homogeneous gas reaction VCl4 + SiH3 → VCl3 + SiH3Cl (abstraction route) / ωB97X-D3(BJ) / new Si–Cl bond length in the second product: 2.05 Å / Si-Cl Mayer BO (bond formed, product 2): 1.13 / Hirshfeld charge on Si in the second product: 0.34 e
gaseous SiCl2(NH2), name: amidodichlorosilicon / ωB97X-D3(BJ) / distance from the silicon centre to a ligand chlorine atom: 2.057 Å / interatomic distance d(Si-N): 1.706 Å / Cl–Si–Cl valence angle: 111 degrees / θ_Cl-Si-N: 107 degrees
gaseous SiCl⁻, triplet, anion of: chlorosilylidyne radical / ωB97X-D3(BJ) / interatomic distance d(Si-Cl): 2.231 Å
second transition state in the aqueous cleavage of the Si-Cl bond of SiCl2(OH)-Cl by F⁻, 3 further explicit waters, etchant at 1 mol/L, associative path; at this point: Si-Cl breaks / B3LYP-D4/C-PCM / Si–Cl distance to the leaving group: 2.510 Å / abs(ν_imag): 73 1/cm
reactant complex of the gas-phase reaction HfCp2Cl2 + cyclo[OSiH2OSiH2] → Hf(OSiH2OSiH2Cl)Cp2Cl, singlet; second reactant: a molecular model of a siloxane ring of two Si; surface modeled: silica / ωB97X-D3(BJ) / Si–Cl distance (bond formed in the reaction): 2.74 Å / MBO of the Si–Cl bond that forms in the reaction: 0.27
the transition state of the gas-phase silylation VOCl3 + Si2H6 → VO(SiH3)Cl2 + SiH3Cl, singlet path / ωB97X-D3(BJ) / incipient Si–Cl bond distance: 2.31 Å / Mayer bond index for the forming Si-Cl bond: 0.66
the transition state of the gas-phase reaction SiCl3(CH2CH2CH3) + Si(OH)(NH2)3 → Si(NH2)3(OSiCl2(CH2CH2CH3)) + HCl, singlet path; second reactant: a molecular model of a silanol on nitride; surface modeled: silicon nitride / ωB97X-D3(BJ) / breaking Si–Cl bond length: 2.59 Å / Mayer bond order for the Si-Cl bond being cleaved: 0.50 / breaking H–O bond length: 1.04 Å / Mayer bond order for the H-O bond being cleaved: 0.67 / incipient Si–O bond distance: 1.74 Å / Mayer bond index for the forming Si-O bond: 0.90
gaseous SiCl3Br, name: bromotrichlorosilane / ωB97X-D3(BJ) / distance from the silicon centre to a ligand chlorine atom: 2.019 Å / interatomic distance d(Si-Br): 2.178 Å / θ_Br-Si-Cl: 110 degrees / Cl–Si–Cl valence angle: 109 degrees
gaseous SiCl4(AsH3) / PBE0-D3(BJ) / Si-Cl internuclear separation (center-ligand): 2.021 Å / Si-As internuclear separation (center-ligand): 4.204 Å / IAO atomic charge at the Si center: 1.13 e / Bader charge of the central Si atom: 2.96 e
gaseous SiCl2(OEt)⁻, singlet, anion of: dichloro(ethoxo)silicon / ωB97X-D3(BJ) / distance from the silicon centre to a ligand chlorine atom: 2.243 Å / interatomic distance d(Si-O): 1.685 Å / Cl–Si–Cl valence angle: 95 degrees / θ_Cl-Si-O: 98 degrees